compound  space group  functional  bulk modulus [GPa]
chromium diarsenide (CrAs<sub>2</sub>)  No. 58  DFT-r2SCAN  96